Computed values

At the r2SCAN+rVV10 level, hexagonal N3Sc4Si (10-12) (space group P6_3/mmc) shows a work function φ of 3.2 eV. At the DFT-r2SCAN level, the (110) surface of Ti2CoBeAl2 (space group Cmcm) shows a work function φ of 4.0 eV. At the DFT-r2SCAN level, rhombohedral Hf3KN4 (0001) (space group R-3m) shows a work function φ of 2.6 eV. At the DFT-r2SCAN level, the (001) surface of YHfGe (space group P4/nmm) shows a work function φ of 2.8 eV. At the DFT-r2SCAN level, orthorhombic IrRu2V (010) (space group Cmcm) shows a work function φ of 4.8 eV. According to r2SCAN+rVV10, the (001) surface of VMo2N5 (space group Cmcm) has a work function φ of 4.9 eV. At the DFT-r2SCAN level, tetragonal Au2Cu (001) (space group I4/mmm) shows a work function φ of 4.9 eV. At the DFT-r2SCAN level, rhombohedral AlGeNi4Zn2 (01-18) (space group R-3m) (ISPIN = 1) shows a work function φ of 4.8 eV.